β-silicon nitride, Fe incorporated on the Si sublattice (FeSi), net spin 4 μB at charge 0 and 5 μB at charge -1; HISS (remark: the spin is unsure; may be a broken-symmetry spin state; from an extrapolated curve; such barriers missed their lab check, and real ones can be far lower); classical barrier for hole capture at charge state -1 (configuration-coordinate diagram): 0.04 eV
gas-phase reaction cyclo[CH2CH2CH2CH2CH2CH2CH2CH2] → cyclo[CH2CH2CH2CH2CH2CH2CHCH] + H2; rev-vdW-DF2//PBE0-D3(BJ) (remark: not checked against measurements); heat of reaction, ΔH, at 298 K: 105.7 kJ/mol
α-cristobalite SiO2(101) surface with 4.9 single silanols/nm², etch step (*O)3Zr(OH) + HF(g) + H2O(g) → (*O)3ZrF + H2O(g) + H2O(g) (HF replacing OH, with H2O as the proton's relay; Zr in place of the reacting Si atom), 1.63 nm² cell; r2SCAN+rVV10 (remark: the saddle covers only a later part of the step; the saddle may be that of another motion); transition-state shift in the cell's outward dipole moment, referenced to the surface before the step: 0.17 e Å
reaction Mo(N(CH3)2)* + H* → Mo* + HN(CH3)2* on Si-terminated Mo5Si3(110); optB88-vdW//rev-vdW-DF2 (remark: the same calculation in rev-vdW-DF2 missed its lab check; only an estimate, as no saddle converged); activation energy Ea (reference: reactants adsorbed separately): 1.67 eV